Calculated properties

crystal  symmetry  system  method  result
Y2Sc4InN7  I4mm  -  DFT-PBEsol  length of lattice vector a 3.271 Å; c-axis lattice parameter 32.38 Å
Sc2O3  R-3c  Sn substituting for Sc, 25% Sn  DFT-PBEsol  length of lattice vector a 5.430 Å; doped-site bond distance d_avg, averaged over the 6 nearest neighbours 2.252 Å; relative variation of the volume per atom 4.516 %
Sc3AlN4  Cmmm  -  DFT (LDA)  length of lattice vector a 6.116 Å; cell parameter along the b axis 8.717 Å; c-axis lattice parameter 3.070 Å
W2AuAl5  P4/mmm  -  DFT-PBE  length of lattice vector a 3.895 Å; c-axis lattice parameter 8.292 Å
Pt3Al  P4/mbm  Sn substituting for Al, 25% Sn  DFT-PBEsol  length of lattice vector a 5.528 Å; c-axis lattice parameter 7.813 Å; doped-site bond distance d_avg, averaged over the 10 nearest neighbours 2.781 Å; relative variation of the volume per atom 2.560 %
In2Ga2Se3Te  P3m1  Ga-site Si (SiGa) (next to 1 In and 3 Se), 1-in-8 replacement  PBE+D3(BJ)  length of lattice vector a 3.999 Å; c-axis lattice parameter 16.30 Å; doped-site bond distance d_avg, averaged over the 4 nearest neighbours 2.445 Å; relative variation of the volume per atom 0.116 %
lead sulphite  P21/m  Pb-site Ga (GaPb), 1-in-6 replacement  DFT-PBEsol  length of lattice vector a 4.477 Å; cell parameter along the b axis 5.345 Å; c-axis lattice parameter 6.308 Å; doped-site bond distance d_avg, averaged over the 9 nearest neighbours 2.714 Å; relative variation of the volume per atom -0.077 %
WVS4  P-6m2  S-site Br (Br_S) (next to 3 V), x_Br = 6.25%  PBE+D3(BJ)  length of lattice vector a 3.151 Å; c-axis lattice parameter 12.00 Å; doped-site bond distance d_avg, averaged over the 3 nearest neighbours 2.539 Å; relative variation of the volume per atom 1.419 %